Simulation summary

formula & space group & case & method & remark & formation energy E$_f$ [eV] \\
\hline
InGa6Sb7 & P1 & neutral Ga vacancy (site 3 of 6), 28-atom cell, from the pure elements & SOGGA & doubtful: it includes the strain energy of another functional's geometry & 2.07 \\
Ti2Co2Cu2GaAl & P-4m2 & neutral Ti vacancy (site 1 of 2), 32-atom cell, from the pure elements & DFT-HSE06 & doubtful: it includes the strain energy of another functional's geometry & 1.28 \\